| Formula | Symmetry | System | Method | Remark | Density of states within about 0.2 eV of the Fermi energy [states/eV per atom] |
|---|---|---|---|---|---|
| Pb₆S₅ (1 1 0) | #12 | film thickness 11.8 Å | LDA | - | 0.274 |
| SnNi₂As (0 0 1) | #59 | film thickness 6.5 Å | r2SCAN+rVV10 | doubtful | 0.676 |
| Pd₂La₂Ge | - | (100) slab, ≈11-Å-thick layer with the outermost La substituted by Y, indices in the ordered crystal's lattice basis | rev-vdW-DF2 | - | 0.582 |
| Rh₃ZrGe₂ (10-10) | #194 | film thickness 7.3 Å | vdW-DF3-opt1 | - | 0.661 |
| TaBaSe₃ (10-10) | #194 | film thickness 6.1 Å | PBEsol | - | 0.451 |
| AuY₂Si₂ | - | (100) slab, ≈10-Å-thick layer with the outermost Y substituted by La, indices in the ordered crystal's lattice basis | PBEsol | - | 0.592 |
| TaZr₂S₆ | #12 | two-dimensional (2D) nanosheet, number of layers: 2 | vdW-DF-C09 | - | 0.352 |
| TaHfVC₃ (1 1 0) | #107 | film thickness 8.8 Å | HSE06 | - | 0.284 |